Computed values

We ran LDA on TiNi4 (space group I4/m) and found that its density of states within about 0.4 eV of the Fermi level is 1.161 states/eV per atom. When Ta substituting for Zr in Zr2Fe2In (space group P4/mbm) (1 in 12) is calculated with HSE06, the density of states within about 0.4 eV of the Fermi level is 0.459 states/eV per atom, the spin polarisation near the Fermi level is -0.29 %, the net spin moment of the cell is 26.43 μB and the largest spin moment on one atom is 3.080 μB. When trigonal Hf2NiCu3Ga2 (space group #156) is calculated with r2SCAN-L, the density of states within about 0.4 eV of the Fermi level is 0.439 states/eV per atom. We ran r2SCAN on the point defect N_O (site 4 of 8) in monoclinic HfTa2TiO8 (space group #8) (site fraction 1/24) and found that its density of states within about 0.4 eV of the Fermi level is 0.195 states/eV per atom. We ran LDA on tetragonal Hf2CrSi2 (space group #127) and found that its density of states within about 0.4 eV of the Fermi level is 0.545 states/eV per atom. When the point defect Vac_Ca^{×} in tetragonal CaZn4Ge3 (space group #123) (supercell size: 32 atoms) is calculated with r2SCAN+D3(BJ), the density of states within about 0.4 eV of the Fermi level is 0.195 states/eV per atom. When the point defect Ga_Si (next to 1 Si, 5 Ti and 3 Zr) in monoclinic Zr2Ti3Si4 (space group #14) (site fraction 1/16) is calculated with HSE06, the density of states within about 0.4 eV of the Fermi level is 0.478 states/eV per atom. We ran PBEsol on the point defect Si_Ga in orthorhombic Sr2Au3Ga (space group #25) (site fraction 1/4) and found that its density of states within about 0.4 eV of the Fermi level is 0.496 states/eV per atom. We ran BEEF-vdW on orthorhombic FeRuCoNi (space group #69) and found that its density of states within about 0.4 eV of the Fermi level is 1.247 states/eV per atom, its spin polarisation near the Fermi level is 1.21 % and its largest spin moment on one atom is 2.454 μB. When rhombohedral Zr5O8 (space group #166) is calculated with BLYP, the density of states within about 0.4 eV of the Fermi level is 0.226 states/eV per atom. When the point defect Si_As in orthorhombic Ga4NPAs2 (space group #38) (site fraction 1/8) is calculated with PBEsol, the density of states within about 0.4 eV of the Fermi level is 0.187 states/eV per atom. We ran mBEEF on the point defect Sc_Zr in tetragonal Zr2Pd9Al (space group #123) (site fraction 1/4) and found that its density of states within about 0.4 eV of the Fermi level is 0.463 states/eV per atom. We ran OFR2 on Cd substituting for Ag (site 1 of 2) in PtAu5Ag4 (space group P4/mmm) (1 in 16) and found that its density of states within about 0.4 eV of the Fermi level is 0.367 states/eV per atom. When Ga2AlNAs2 (space group Cm) is calculated with PBEsol, the density of states within about 0.4 eV of the Fermi level is 0.047 states/eV per atom. When tetragonal SnTe3 (space group #123) is calculated with SOGGA11, the density of states within about 0.4 eV of the Fermi level is 0.502 states/eV per atom. When the point defect Mo_Pt in rhombohedral PtTe (space group #166) (site fraction 1/14) is calculated with r2SCAN+rVV10, the density of states within about 0.4 eV of the Fermi level is 0.446 states/eV per atom. We ran r2SCAN+SOC on triclinic V3TaNb2C6 (space group #2) and found that its density of states within about 0.4 eV of the Fermi level is 0.430 states/eV per atom. When Be substituting for Si in Fe2Si (space group P-3m1) (1 in 12) is calculated with PBEsol, the density of states within about 0.4 eV of the Fermi level is 0.714 states/eV per atom, the spin polarisation near the Fermi level is 23.30 %, the net spin moment of the cell is 22.33 μB and the largest spin moment on one atom is 2.502 μB. We ran vdW-DF-C09 on the point defect Vac_Rh^{×} (site 2 of 4) in kingstonite (Rh3S4) (supercell size: 42 atoms) and found that its density of states within about 0.4 eV of the Fermi level is 0.387 states/eV per atom. When CrB-type SrGe (space group #63) is calculated with PBEsol, the density of states within about 0.4 eV of the Fermi level is 0.417 states/eV per atom. We ran BEEF-vdW on trigonal VSi2 (space group #153) and found that its density of states within about 0.4 eV of the Fermi level is 0.476 states/eV per atom. When a neutral Mn-on-Te antisite (next to 2 Mn and 1 Ti) in a sheet of Ti2MnTe6 (27-atom cell) is calculated with r2SCAN, the density of states within about 0.4 eV of the Fermi level is 0.474 states/eV per atom, the spin polarisation near the Fermi level is -15.94 %, the net spin moment of the cell is 12.43 μB and the largest spin moment on one atom is 3.766 μB. When the point defect As_Bi^{×} in tetragonal Pd5BiAs (space group #123) (supercell size: 28 atoms) is calculated with r2SCAN, the density of states within about 0.4 eV of the Fermi level is 0.512 states/eV per atom. We ran OFR2 on Nb6Mo5Al (space group C2/m) and found that its density of states within about 0.4 eV of the Fermi level is 0.657 states/eV per atom. When Ag substituting for Al in Ta4AlC3 (space group P63/mmc) (16.7% Ag) is calculated with PBEsol, the density of states within about 0.4 eV of the Fermi level is 0.249 states/eV per atom. When Ca substituting for La (17-fold site) in La3Ru2Zn9 (space group C2/m) (1 in 6) is calculated with r2SCAN, the density of states within about 0.4 eV of the Fermi level is 0.596 states/eV per atom. When the point defect Rb_Ba in trigonal BaSrPt2Ga2 (space group #164) (site fraction 1/4) is calculated with r2SCAN+SOC, the density of states within about 0.4 eV of the Fermi level is 0.594 states/eV per atom. We ran r2SCAN on Pt substituting for Rh in SrRh2O6 (space group P-31m) (1 in 6) and found that its density of states within about 0.4 eV of the Fermi level is 0.396 states/eV per atom, its spin polarisation near the Fermi level is -52.85 %, its net spin moment of the cell is 10.99 μB and its largest spin moment on one atom is 0.945 μB. We ran TM on Pt substituting for Co in Zr2Co3Al (space group P63/mmc) (16.7% Pt) (remark: doubtful: the average over energy may be far from the value at the Fermi level itself, and can even change the other way) and found that its density of states within about 0.4 eV of the Fermi level is 0.921 states/eV per atom. We ran optB88-vdW on Ti substituting for Sc (next to 3 As, 1 Ge and 2 Se) in Sc4GeAs2Se (space group P2/m) (25% Ti) and found that its density of states within about 0.4 eV of the Fermi level is 0.405 states/eV per atom. We ran WC on cubic NiAu7 (space group #225) (remark: doubtful) and found that its density of states within about 0.4 eV of the Fermi level is 0.515 states/eV per atom. We ran r2SCAN+rVV10 on the point defect Zn_Al in tetragonal Ni2AlO4 (space group #141) (site fraction 1/4) and found that its density of states within about 0.4 eV of the Fermi level is 0.383 states/eV per atom, its spin polarisation near the Fermi level is 96.69 %, its net spin moment of the cell is 11 μB and its largest spin moment on one atom is 1.302 μB.